the binding of F⁻ to [SbF₃(H₂O)₂] in water to give [SbF₄(H₂O)]⁻ and H₂O was studied in ωB97M-V/SMD//B3LYP-D4 with no outer waters (remark: this method missed its lab check; the method's mean absolute error on like measurements is 8.1 log units), where its log10 of the stability constant at 25 °C equals 13.3 and its standard-state reaction Gibbs free energy (25 °C) equals -76.1 kJ/mol. [Ga(H₂O)₆]³⁺(aq) + NH₃(aq) ⇌ [Ga(NH₃)(H₂O)₅]³⁺(aq) + H₂O was studied in ωB97M-V/SMD//B3LYP-D4 with 12 explicit outer waters (remark: this method missed its lab check; the method's mean absolute error on like measurements is 1.8 log units), where its log10 of the stability constant at 25 °C equals 4.5 and its standard-state reaction Gibbs free energy (25 °C) equals -25.7 kJ/mol.